First-principles data

formula; symmetry; theory; remark; result
NiAg2Si; I4/mmm, No. 139; MACE-MPA-0 (machine-learned potential); -; "C11 134.0 GPa; C12 153.0 GPa; C13 85.13 GPa; C33 122.8 GPa; C44 30.33 GPa"
TiMo2Pt2Al3; P4mm, No. 99; MACE-MPA-0 (machine-learned potential); -; "C11 156.7 GPa; C12 172.7 GPa; C13 155.1 GPa; C33 297.1 GPa; C44 69.15 GPa"
Ir2Cd3; P-3m1, No. 164; PET-OMat-S (machine-learned potential); -; "C11 146.3 GPa; C12 125.3 GPa; C13 62.91 GPa; C33 250.6 GPa; C44 19.36 GPa"
RuCuZnSn; F-43m, No. 216; MACE-MPA-0 (machine-learned potential); -; "C11 134.8 GPa; C12 137.2 GPa; C44 55.96 GPa"
Ti2TaVGe2; P-4m2, No. 115; HSE06 hybrid DFT; doubtful: the cell is unstable against strain in DFT; "C11 185.3 GPa; C12 203.5 GPa; C13 92.91 GPa; C33 352.1 GPa; C44 84.26 GPa"
BaRhAs2; R-3m, No. 166; SevenNet-0 (machine-learned potential); doubtful: it relaxed to a cell whose proportions differ from the given one's by over 8%; "C11 99.13 GPa; C12 93.40 GPa; C13 53.94 GPa; C33 72.95 GPa; C44 13.58 GPa"
LiIrTe2; P63/mmc; MACE-MPA-0+D3(BJ) (machine-learned potential); -; "C11 106.2 GPa; C12 60.29 GPa; C13 48.56 GPa; C33 91.87 GPa; C44 -5.40 GPa"
V2Ir3; I4/mmm, No. 139; PET-OMat-S (machine-learned potential); doubtful: the cell is unstable against strain in DFT; "C11 164.3 GPa; C12 391.9 GPa; C13 208.1 GPa; C33 333.9 GPa; C44 100.6 GPa"
Ru2AgCu5; P4/mmm; DFT (PBEsol); doubtful: the cell is unstable against strain in DFT; "C11 351.4 GPa; C12 36.76 GPa; C13 168.9 GPa; C33 303.9 GPa; C44 99.47 GPa"
EuIn2O4I; P4/mmm, No. 123; r2SCAN meta-GGA; doubtful: the cell is unstable against strain in DFT; "C11 193.3 GPa; C12 79.09 GPa; C13 22.97 GPa; C33 84.99 GPa; C44 -30.65 GPa"
NbCu4; I4/m, No. 87; PET-OMat-S (machine-learned potential); -; "C11 189.3 GPa; C12 129.1 GPa; C13 121.4 GPa; C33 194.3 GPa; C44 34.73 GPa"
RbNaTeI6; P312, No. 149; PBEsol+D4; -; "C11 15.35 GPa; C12 12.14 GPa; C13 7.53 GPa; C33 11.88 GPa; C44 4.54 GPa"
CuAu2AgIn; P3m1, No. 156; PET-OMat-S (machine-learned potential); -; "C11 107.2 GPa; C12 98.77 GPa; C13 64.37 GPa; C33 147.5 GPa; C44 17.22 GPa"
PdAuSn; I4mm, No. 107; SevenNet-0 (machine-learned potential); -; "C11 114.3 GPa; C12 100.5 GPa; C13 102.3 GPa; C33 188.9 GPa; C44 0.28 GPa"
AlScIrPt; F-43m, No. 216; DFT (PBEsol); doubtful: the cell is unstable against strain in DFT; "C11 130.1 GPa; C12 221.6 GPa; C44 86.63 GPa"
VIr2Ga; Fm-3m, No. 225; DFT (PBEsol); doubtful: the cell is unstable against strain in DFT; "C11 151.8 GPa; C12 316.4 GPa; C44 99.72 GPa"
InB3P3As; P3m1, No. 156; PET-MAD-S 1.6 (machine-learned potential); doubtful: the cell is unstable against strain in DFT; "C11 228.5 GPa; C12 64.63 GPa; C13 10.98 GPa; C33 61.80 GPa; C44 -13.73 GPa"
Sr4Ga2Al; R-3m, No. 166; SevenNet-0 (machine-learned potential); -; "C11 30.80 GPa; C12 25.36 GPa; C13 13.89 GPa; C33 35.29 GPa; C44 8.28 GPa"
TiTaRuAl5; P4/mmm, No. 123; SevenNet-l3i5 (machine-learned potential); -; "C11 130.0 GPa; C12 134.2 GPa; C13 97.99 GPa; C33 146.9 GPa; C44 25.79 GPa"
RbAgPtF6; P312, No. 149; PET-MAD-S 1.6+D3(BJ) (machine-learned potential); -; "C11 41.37 GPa; C12 39.25 GPa; C13 19.49 GPa; C33 21.17 GPa; C44 12.23 GPa"
SrAlZn2Si2; P-3m1; PET-OMat-S (machine-learned potential); -; "C11 75.66 GPa; C12 66.46 GPa; C13 33.51 GPa; C33 73.88 GPa; C44 20.80 GPa"
HfHgTe2; P3m1, No. 156; PET-OMat-S (machine-learned potential); -; "C11 38.29 GPa; C12 6.60 GPa; C13 2.46 GPa; C33 6.60 GPa; C44 -1.12 GPa"
SrAuH3; R3m, No. 160; SG4; doubtful: the cell is unstable against strain in DFT; "C11 81.71 GPa; C12 29.69 GPa; C13 20.36 GPa; C33 41.25 GPa; C44 -1.16 GPa"
Ba2ZnAl; R3m, No. 160; PET-OMAD-S (machine-learned potential); -; "C11 33.18 GPa; C12 1.17 GPa; C13 0.33 GPa; C33 -0.79 GPa; C44 -0.48 GPa"
scandium niobate; I41/a, No. 88; MACE-MPA-0 (machine-learned potential); doubtful: the cell is unstable against strain in DFT; "C11 302.0 GPa; C12 134.8 GPa; C13 63.04 GPa; C33 184.4 GPa; C44 -4.40 GPa"
PtAgCu2; Fm-3m, No. 225; EAM (force field); -; "C11 107.9 GPa; C12 125.3 GPa; C44 74.13 GPa"
CsLiAg2Te2; P-3m1, No. 164; DFT (PBEsol); doubtful: the cell is unstable against strain in DFT; "C11 57.10 GPa; C12 31.79 GPa; C13 14.81 GPa; C33 47.42 GPa; C44 -18.96 GPa"
BaMgO2; P4/nmm, No. 129; DFT (PBEsol); doubtful: the cell is unstable against strain in DFT; "C11 98.96 GPa; C12 178.5 GPa; C13 43.03 GPa; C33 175.2 GPa; C44 39.97 GPa"
Au3Zn; I4/mmm; PET-OMAD-S (machine-learned potential); doubtful: the cell is unstable against strain in DFT; "C11 150.7 GPa; C12 165.3 GPa; C13 134.6 GPa; C33 181.2 GPa; C44 23.59 GPa"
ZrTaMo2Ge2; P4mm; PET-OMat-S (machine-learned potential); doubtful: the cell is unstable against strain in DFT; "C11 202.1 GPa; C12 228.5 GPa; C13 102.2 GPa; C33 343.3 GPa; C44 69.09 GPa"
NaIrS2; R-3m, No. 166; MACE-MPA-0 (machine-learned potential); -; "C11 125.0 GPa; C12 41.89 GPa; C13 34.13 GPa; C33 106.6 GPa; C44 -10.31 GPa"
Ba3Al2; P-3m1; DFT (PBEsol); doubtful: the cell is unstable against strain in DFT; "C11 19.58 GPa; C12 21.99 GPa; C13 7.40 GPa; C33 36.94 GPa; C44 9.04 GPa"